{"compound": "KCrSe2O8", "space_group": "C2/m, monoclinic", "method": "r²SCAN", "n(K 3p) per atom summed over filled states": 6.0, "centre of gravity of the occupied K 3p states with respect to the top of the valence band [eV]": -11.58, "n(Cr 3d) per atom summed over filled states": 4.0, "centre of gravity of the occupied Cr 3d states with respect to the top of the valence band [eV]": -2.03, "n(Se 4p) per atom summed over filled states": 1.4, "centre of gravity of the occupied Se 4p states with respect to the top of the valence band [eV]": -6.53}
{"compound": "LaCu3S3", "space_group": "P-31m", "method": "r²SCAN", "n(La 5d) per atom summed over filled states": 2.0, "n(La 4f) per atom summed over filled states": 0.3, "centre of gravity of the occupied La 4f states with respect to the top of the valence band [eV]": -1.89, "n(Cu 3d) per atom summed over filled states": 9.7, "centre of gravity of the occupied Cu 3d states with respect to the top of the valence band [eV]": -2.18, "n(S 3p) per atom summed over filled states": 4.8}
{"compound": "AuPt2Pd3", "space_group": "P4/mmm, tetragonal", "method": "r²SCAN", "n(Pd 4d) per atom summed over filled states": 9.3, "occupied Pd 4d band center relative to the Fermi level [eV]": -2.55, "n(Pt 5d) per atom summed over filled states": 8.9, "occupied Pt 5d band center relative to the Fermi level [eV]": -3.06, "n(Au 5d) per atom summed over filled states": 9.7, "occupied Au 5d band center relative to the Fermi level [eV]": -4.06}
{"compound": "PdLa3", "space_group": "Pnma, orthorhombic", "method": "r²SCAN", "n(La 5d) per atom summed over filled states": 2.2, "occupied La 5d band center relative to the Fermi level [eV]": -1.20, "n(La 4f) per atom summed over filled states": 0.1, "occupied La 4f band center relative to the Fermi level [eV]": -1.36, "n(Pd 4d) per atom summed over filled states": 9.1, "occupied Pd 4d band center relative to the Fermi level [eV]": -3.59}
{"compound": "Ga4PtPd3Ca2", "space_group": "P-4m2, tetragonal", "method": "r²SCAN", "n(Ga 4p) per atom summed over filled states": 2.3, "occupied Ga 4p band center relative to the Fermi level [eV]": -3.10}
{"compound": "rock-salt zinc oxide", "space_group": "Fm-3m, cubic", "method": "r²SCAN", "n(Zn 3d) per atom summed over filled states": 9.9, "centre of gravity of the occupied Zn 3d states with respect to the top of the valence band [eV]": -4.82, "n(O 2p) per atom summed over filled states": 5.4, "centre of gravity of the occupied O 2p states with respect to the top of the valence band [eV]": -3.09}
{"compound": "Ga5Ru6Ta", "space_group": "Cmmm, orthorhombic", "method": "r²SCAN", "n(Ga 4p) per atom summed over filled states": 2.1, "occupied Ga 4p band center relative to the Fermi level [eV]": -3.85}
{"compound": "Hf3AsN", "space_group": "Cmcm, orthorhombic", "method": "r²SCAN", "n(N 2p) per atom summed over filled states": 4.1, "occupied N 2p band center relative to the Fermi level [eV]": -5.50}
{"compound": "Cr2La3N6", "space_group": "I4/mmm, tetragonal", "method": "r²SCAN", "n(N 2p) per atom summed over filled states": 3.9, "occupied N 2p band center relative to the Fermi level [eV]": -3.24}
{"compound": "HgTlPS4", "space_group": "P2_1/m, monoclinic", "method": "r²SCAN+rVV10", "n(S 3p) per atom summed over filled states": 4.6, "centre of gravity of the occupied S 3p states with respect to the top of the valence band [eV]": -2.40}
{"compound": "FeCo7", "space_group": "Cmmm", "method": "r²SCAN", "n(Fe 3d) per atom summed over filled states": 6.7, "occupied Fe 3d band center relative to the Fermi level [eV]": -3.11, "n(Co 3d) per atom summed over filled states": 7.8, "occupied Co 3d band center relative to the Fermi level [eV]": -2.86}
{"compound": "Bi6PtNi2", "space_group": "P-31m, trigonal", "method": "r²SCAN+rVV10", "n(Bi 6p) per atom summed over filled states": 3.2, "occupied Bi 6p band center relative to the Fermi level [eV]": -2.97}
{"compound": "AlAu5Cu", "space_group": "Cmcm, orthorhombic", "method": "r²SCAN", "n(Cu 3d) per atom summed over filled states": 9.8, "occupied Cu 3d band center relative to the Fermi level [eV]": -2.15, "n(Au 5d) per atom summed over filled states": 9.7, "occupied Au 5d band center relative to the Fermi level [eV]": -4.72, "n(Al 3p) per atom summed over filled states": 2.6, "occupied Al 3p band center relative to the Fermi level [eV]": -4.35}
{"compound": "AgRb2CsF6", "space_group": "P2_1/c, monoclinic", "method": "r²SCAN", "n(Cs 5p) per atom summed over filled states": 5.9, "centre of gravity of the occupied Cs 5p states with respect to the top of the valence band [eV]": -5.85, "n(Rb 4p) per atom summed over filled states": 6.0, "centre of gravity of the occupied Rb 4p states with respect to the top of the valence band [eV]": -8.21, "n(Ag 4d) per atom summed over filled states": 8.9, "centre of gravity of the occupied Ag 4d states with respect to the top of the valence band [eV]": -3.42}
{"compound": "Mn2Ca2P2N", "space_group": "C2/m, monoclinic", "method": "r²SCAN", "n(Mn 3d) per atom summed over filled states": 5.6, "occupied Mn 3d band center relative to the Fermi level [eV]": -2.84, "n(P 3p) per atom summed over filled states": 4.4, "occupied P 3p band center relative to the Fermi level [eV]": -3.20, "n(N 2p) per atom summed over filled states": 4.5, "occupied N 2p band center relative to the Fermi level [eV]": -3.71}
{"compound": "HfRhSi2", "space_group": "Cmcm", "method": "r²SCAN", "n(Hf 5d) per atom summed over filled states": 3.1, "occupied Hf 5d band center relative to the Fermi level [eV]": -2.76, "n(Rh 4d) per atom summed over filled states": 8.4, "occupied Rh 4d band center relative to the Fermi level [eV]": -3.39, "n(Si 3p) per atom summed over filled states": 2.8, "occupied Si 3p band center relative to the Fermi level [eV]": -4.38}